Computed values

Si, point defect Ta(Si), charge state -1, 2 unpaired electrons, free-carrier scattering neglected, defect concentration 1 × 10²⁰ cm⁻³, T = 300 K, RTA
functional: PBEsol (partly with r2SCAN force constants) + T-matrix and Boltzmann transport
remark: the same calculation in r2SCAN missed its lab check on dopants that give free carriers; leaves out scattering by the defect's spin or reorientation; from a small supercell, whose images affect the defect strongly
phonon frequency at 50% cumulative lattice thermal conductivity: 2.6 THz
Λ_ph at 50% cumulative κ_ph: 96 nm

InP, point defect Ni(i), charge state 0, defect concentration 1×10²⁰ cm⁻³, T = 300 K, within the RTA
functional: HSE06 (partly with r2SCAN force constants) + T-matrix and Boltzmann transport
remark: the same calculation in r2SCAN missed its lab check; rough, as an atom is too loosely held to be harmonic
phonon frequency at 50% cumulative lattice thermal conductivity: 0.90 THz
Λ_ph at 50% cumulative κ_ph: 610 nm

C (space group Fd-3m), interstitial N, charge -1, no free-carrier scattering, 1e20 defects/cm³, 300 K, relaxation-time approximation
functional: PBEsol (partly with r2SCAN force constants) + T-matrix and Boltzmann transport
remark: the same calculation in r2SCAN missed its lab check on dopants that give free carriers; from a small supercell, whose images affect the defect strongly
phonon frequency at 50% cumulative lattice thermal conductivity: 6.1 THz
Λ_ph at 50% cumulative κ_ph: 1400 nm

α-Al2O3, point defect In(Al), q = -2, In relaxed off-site, no electron–phonon scattering, defect density 1e20 cm⁻³, T = 300 K, relaxation time approximation
functional: HSE06 (partly with r2SCAN force constants) + T-matrix and Boltzmann transport
remark: the same calculation in r2SCAN missed its lab check on dopants that give free carriers; the defect's scattering is probably a little low; may not be converged in the phonon mesh
phonon frequency at 50% cumulative lattice thermal conductivity: 4.7 THz
Λ_ph at 50% cumulative κ_ph: 35 nm

AlAs, point defect Cu(Al), -2 charge state, 1 × 10²⁰ defects per cm³, at 300 K within the relaxation time approximation, excluding scattering by free carriers
functional: HSE06 (partly with r2SCAN force constants) + T-matrix and Boltzmann transport
remark: the same calculation in r2SCAN missed its lab check on dopants that give free carriers; the defect's scattering is probably a little low
phonon frequency at 50% cumulative lattice thermal conductivity: 1.6 THz
Λ_ph at 50% cumulative κ_ph: 360 nm

beta-Ga2O3, point defect In(Ga), octahedral Ga position, charge q = 0, defect density 1e20 cm⁻³, BTE-RTA at 300 K
functional: PBEsol (partly with r2SCAN force constants) + T-matrix and Boltzmann transport
remark: the same calculation in r2SCAN missed its lab check
phonon frequency at 50% cumulative lattice thermal conductivity: 2.1 THz
Λ_ph at 50% cumulative κ_ph: 73 nm

3C-SiC, point defect Er(Si), -1 charge state, 1 × 10²⁰ defects per cm³, at 300 K within the relaxation time approximation, excluding scattering by free carriers
functional: PBEsol (partly with r2SCAN force constants) + T-matrix and Boltzmann transport
remark: the same calculation in r2SCAN missed its lab check on dopants that give free carriers; the defect's scattering is probably a little low; from a small supercell, whose images affect the defect strongly
phonon frequency at 50% cumulative lattice thermal conductivity: 6.2 THz
Λ_ph at 50% cumulative κ_ph: 78 nm

GaN, point defect Li(i), +1 charge state, 1 × 10²⁰ defects per cm³, at 300 K within the relaxation time approximation, excluding scattering by free carriers
functional: r2SCAN + T-matrix and Boltzmann transport
remark: this method missed its lab check on dopants that give free carriers; the defect's scattering is probably a little low
phonon frequency at 50% cumulative lattice thermal conductivity: 2.4 THz
Λ_ph at 50% cumulative κ_ph: 790 nm

rhombohedral ZnInGaO4 (space group R3m), point defect Fe(Zn), ordered cell, q = +1, 5 unpaired spins, no phonon-electron scattering, n_def = 1e20 cm⁻³, 300 K, BTE-RTA
functional: r2SCAN + T-matrix and Boltzmann transport
remark: this method missed its lab check on dopants that give free carriers; the defect's scattering is probably a little low; leaves out scattering by the defect's spin or reorientation; the real, disordered material conducts heat much less well
phonon frequency at 50% cumulative lattice thermal conductivity: 1.7 THz
Λ_ph at 50% cumulative κ_ph: 190 nm

AlN, point defect Se(N), +1 charge state, 1 × 10²⁰ defects per cm³, at 300 K within the relaxation time approximation, excluding scattering by free carriers
functional: PBEsol (partly with r2SCAN force constants) + T-matrix and Boltzmann transport
remark: the same calculation in r2SCAN missed its lab check on dopants that give free carriers; the defect's scattering is probably a little low
phonon frequency at 50% cumulative lattice thermal conductivity: 4.8 THz
Λ_ph at 50% cumulative κ_ph: 120 nm

beta-Si3N4, point defect H(N), 2c (on the threefold axis) N site, neutral, H relaxed off the site, 1e20 defects/cm³, 300 K, relaxation-time approximation
functional: r2SCAN + T-matrix and Boltzmann transport
remark: this method missed its lab check; this method makes the pure crystal's conductivity far too high; rough, as an atom is too loosely held to be harmonic
phonon frequency at 50% cumulative lattice thermal conductivity: 3.5 THz
Λ_ph at 50% cumulative κ_ph: 150 nm

cubic BN (space group F-43m), point defect C(i), charge state +1, 1 unpaired electron, free-carrier scattering neglected, defect concentration 1 × 10²⁰ cm⁻³, T = 300 K, RTA
functional: r2SCAN + T-matrix and Boltzmann transport
remark: this method missed its lab check on dopants that give free carriers; the defect's scattering is probably a little low; leaves out scattering by the defect's spin or reorientation
phonon frequency at 50% cumulative lattice thermal conductivity: 6.3 THz
Λ_ph at 50% cumulative κ_ph: 460 nm

zinc-blende GaAs (space group F-43m), vacancy on As's site, charge +3, no free-carrier scattering, 1e20 defects/cm³, 300 K, relaxation-time approximation
functional: r2SCAN + T-matrix and Boltzmann transport
remark: this method missed its lab check on dopants that give free carriers; the defect's scattering is probably a little low; a lower structure may have been missed; this charge state may not be the stable one
phonon frequency at 50% cumulative lattice thermal conductivity: 1.3 THz
Λ_ph at 50% cumulative κ_ph: 130 nm